First-principles data

amorphous WO3 with 4.1 OH per nm² (a model of tungsten's native oxide) versus amorphous SiO2 with 4.1 OH per nm², initial uptake of bis(2,4-dimethylpentadienyl)ruthenium with no inhibitor, precursor at 10 Pa | transition-state theory on rev-vdW-DF2//r²SCAN+rVV10 (no better than guessing on published processes) (remark: this method missed its lab check on sticking probabilities; first steps on ideal surfaces, not a film's selectivity; one patch of a glass that a learned potential made; the slab has a lower form; this approach missed its lab check on selectivity; uptake on SiO2 is rough) | log10 of the uptake rate on oxidised W over that on SiO2 (150 °C): 9.5 | log10 of the uptake rate on oxidised W over that on SiO2 (250 °C): 8.4 | log10 of the uptake rate on oxidised W over that on SiO2 (350 °C): 7.8